## the gas-phase dissociative electron attachment e⁻ + Ti(MeCp)Cl3 → TiCl3 + MeCp⁻
r2SCAN-D4//ωB97X-D3(BJ) results
remark: not checked against measurements
thermochemical threshold energy at 0 K: 1.70 eV

## a shorted capacitor of polar (Pca21) Hf0.5Zr0.5O2 (001) between Ti-ended TiN(111) electrodes, 8 cation planes thick, ordered alloy, rock-salt TiN strained to fit the film, abrupt single-domain model, polarization counted from cubic fluorite, with 1 O added for each outermost cation at its top interface, polarized away from the top interface, planes counted from the interface that the polarization points away from
r2SCAN+rVV10 results
remark: not checked against measurements; the film became distorted at an interface
mean cation Bader charge in cation plane 7: 2.54 e
mean cation Bader charge in cation plane 8: 1.97 e

## one K atom on free-standing graphene with a divacancy whose 4 rim atoms are alternately substituted by N and O
rev-vdW-DF2 on r2SCAN+rVV10 geometries results
remark: the same calculation in r2SCAN+rVV10 missed its lab check; the top is a crossing of two electronic states
energy relative to the free atom (at the transition state for passing through): 1.44 eV
energy relative to an adatom on the pristine sheet (at the transition state for passing through): 2.68 eV

## gas-phase reaction SeCl(OtBu) → SeCl + OtBu
r2SCAN-D4//PBE0-D3(BJ) results
remark: not checked against measurements
bond dissociation enthalpy at 298 K: 223.1 kJ/mol

## H-precovered Si(001)-(2×1), reaction site excepted, with one Ge atom as the nearest non-bonded top-layer neighbour of like type, reaction Si2H6(g) → SiH3* + SiH3* (dissociative adsorption) at the two atoms of one dimer (bare Si and bare Si), 2.36 nm² slab cell
RPBE//r2SCAN+rVV10 results
remark: r2SCAN+rVV10 missed its lab check on barriers
activation barrier (from the adsorbed state): 0.66 eV
transition-state energy (relative to the separated reactants): 0.83 eV
reverse barrier: 2.72 eV
overall barrier (largest rise from any state to a later one): 0.83 eV

## CHNH2(ads) → CHNH(ads) + H(ads) on TiSi(210) (Si termination, b < c < a setting)
rev-vdW-DF2 results
remark: not checked against measurements
reaction energy (each species adsorbed separately): 0.27 eV

## SnHF⁺ + H + 2e⁻ channel in electron ionization of gaseous SnH2F
PBE0-D3(BJ)//ωB97X-D3(BJ) results
remark: not checked against measurements
thermochemical threshold energy at 0 K: 10.81 eV

## bare NiSi(010), in the setting Pnma, whose b is the shortest axis, I atom (in I2Si; bonded to Si, and to Ni of the surface; one of 2 alike) of reacted SiI4 (split into I2Si (on Ni and Si) and 2 × I (on Ni and Si)), coverage 0.89 per nm²
r2SCAN ΔSCF on r2SCAN+rVV10 geometries results
remark: its lab check passed, but had no case like this; the thin slab distorts; the surface is metastable, as it has a lower form; other products may be lower
core-level I 3d5/2 binding energy (from the Fermi level, calibrated to one measured line): 619.65 eV

## diamond cubic Si, Zn_{i} defect, defect conc. 1E20/cm³, charge 0
HSE06 (partly with r2SCAN force constants) + T-matrix and Boltzmann transport results
remark: the same calculation in r2SCAN missed its lab check; from a small supercell, whose images affect the defect strongly
reduction of the lattice thermal conductivity at 300 K: 54 %
added thermal resistivity at 300 K: 6.8 m K/kW

## the reaction Ir(CH2CHCH2)3* → Ir(CH2CHCH2)2* + CH2CHCH2* on Ir(211)
harmonic transition-state theory on rev-vdW-DF2 results
remark: this method missed its lab check on barriers
log10 of the forward rate constant in s⁻¹ (200 °C): 11.0
log10 of the forward rate constant in s⁻¹ (300 °C): 11.4
log10 of the forward rate constant in s⁻¹ (400 °C): 11.6
log10 of the backward rate constant in s⁻¹ (300 °C, per site at unit coverages): -2.5
log10 of the reaction probability per collision from the gas (300 °C): 0.0

## gaseous Si(OMe)3(O2CH), name: (formato)trimethoxysilane
binary-encounter-Bethe (BEB) theory on Hartree-Fock orbitals with an ωB97M-V threshold results
remark: not checked against measurements
peak total electron-impact ionization cross section: 18.7 Å²
electron energy at the peak of the ionization cross section: 90 eV

## amorphous indium gallium zinc oxide with an atomic ratio of In:Ga:Zn = 4:1:1, O atom (bonded to 2 In and 2 Zn at 1.97 to 2.21 Å), defect-free, melt-quenched sample 4
DFT (r2SCAN) results
remark: such values missed their lab check; a learned potential made the glass
quadrupole coupling C_Q of ¹⁷O: 1.98 MHz
field-gradient asymmetry η: 0.62

## the gas-phase dissociative electron attachment e⁻ + SnHI2 → SnHI + I⁻
r2SCAN-D4//ωB97X-D3(BJ) results
remark: not checked against measurements
thermochemical threshold energy at 0 K: -1.45 eV

## Hf0.5Zr0.5O2 in the tetragonal P42/nmc structure with Mg replacing 3.12% of the cations, charge-balanced by vacancies on 1.56% of the O sites, εxx = εyy = 0% referred to the polar phase's (001) plane, this phase's own lowest-energy orientation, one SQS realization, Zr16Hf15MgO63
DFT (LDA) results
remark: not checked against measurements
shortest edge of the pseudocubic cell: 4.996 Å
middle edge of the pseudocubic cell: 5.009 Å
longest edge of the pseudocubic cell: 5.188 Å

## gaseous SiH2(OiPr), name: dihydrido(isopropoxo)silicon
ωB97M-V without VV10//ωB97X-D3(BJ) results
remark: not checked against measurements
mean static electronic polarizability: 11.2 Å³

## fragmentation of surface-bound MoO(NH)(OH) into surface-bound MoO(OH) and NH on the (001) face of beta-Mo2N terminated by molybdenum and nitrogen
harmonic transition-state theory on rev-vdW-DF2 results
remark: this method missed its lab check on barriers
log10 of the forward rate constant in s⁻¹ (200 °C): 3.6
log10 of the forward rate constant in s⁻¹ (300 °C): 5.2
log10 of the forward rate constant in s⁻¹ (400 °C): 6.3
log10 of the backward rate constant in s⁻¹ (300 °C, per site at unit coverages): 0.7

## TaSi2 in P6222, Cu on Si's site
RPBE + defect scattering theory results
remark: not checked against measurements
residual resistivity in the dilute limit (averaged over directions): 28.4 μΩ cm per at.%

## a-Si3N4 slab terminated by NH2 (4.3 nm⁻²) and NH (4.3 nm⁻²), reaction [C5H7O2]* + Mo(cht)(CO)3 → [C5H7O2]Mo(cht)(CO)2* + CO (Mo(cht)(CO)3 = tricarbonyl(cycloheptatriene)molybdenum) at a full inhibitor layer of acetylacetone (enol) (bound by Hacac + NH2* → C5H7O2* + NH3; 3.4 per nm²), less one molecule per cell,, lateral cell area: 1.16 nm²
HSE06-D3(BJ)//r2SCAN+rVV10 results
remark: not checked against measurements; an unconfirmed saddle; its edge-sharing tetrahedra may be unusually reactive; one patch of a glass that a learned potential made; the slab has a lower form
transition-state energy (relative to the separated reactants): 0.89 eV
activation barrier (from the adsorbed state): 1.60 eV

## cubic ZnS in F-43m, 30° Shockley partial dislocation, Burgers vector 1/6⟨112⟩, line along ⟨110⟩, glide plane (111), core structure: glide set, unreconstructed, dipole array with cores 18 Å apart
DFT (r2SCAN) results
remark: the same calculation in HSE06 missed its lab check
highest filled level above the bulk valence band (over both cores, with a bulk gap of 2.71 eV): 0.99 eV
lowest empty level above the bulk valence band (over both cores, with a bulk gap of 2.71 eV): 2.47 eV

## Br2 adsorbed on the clean Mo(110) surface, coverage 0.89 per nm², reacted: split into 2 × Br (on Mo), 1 Br-Br bond opened
vdW-DF2 results
shortest bond from adsorbate Br to surface Mo: 2.73 Å

## reaction Ru(CH2CHCH2)2(cod)* → Ru(CH2CHCH2)(cod)* + CH2CHCH2* on Ru(0001), cod: 1,5-cyclooctadiene
harmonic transition-state theory on RPBE//rev-vdW-DF2 results
remark: it probably has a faster way to split; only an estimate, as no saddle converged; the reactant is unbound in this method, so this means little
log10 of the forward rate constant in s⁻¹ (200 °C): 9.5
log10 of the forward rate constant in s⁻¹ (300 °C): 10.2
log10 of the forward rate constant in s⁻¹ (400 °C): 10.7

## amorphous indium gallium zinc oxide with an atomic ratio of In:Ga:Zn = 3:1:2, Ga atom (bonded to 4 O at 1.80 to 1.88 Å), defect-free, melt-quenched sample 3
DFT (r2SCAN) results
remark: such values missed their lab check; a learned potential made the glass
quadrupole coupling C_Q of ⁷¹Ga: 10.6 MHz
field-gradient asymmetry η: 0.86

## oxygen vacancy with 2 incorporated hydrogen atoms near the interface of amorphous HfO2 on amorphous InGaZn4O7, 1.0 Å deep in a-HfO2, measured from interface 1
hybrid DFT (HSE06) results
remark: one site in one model; shallow levels aren't counted; the passivant doesn't stay bonded at the defect; the defect moves or rebonds away from this site; its depth differs with its charge
stable charge across the gap of amorphous InGaZn4O7: 4 e

## freestanding anatase (I41/amd) TiO2 (101) slab with 4 cation layers, in-plane lattice constants optimized, areas taken before relaxation, unpassivated
LDA on r2SCAN+rVV10 geometries results
remark: not checked against measurements; these methods wrongly put other TiO2 phases below rutile
energy relative to the bulk rutile (P42/mnm) phase: 190.2 meV per cation
energy of the crystal that it was cut from relative to the bulk rutile (P42/mnm) phase: -35.8 meV per cation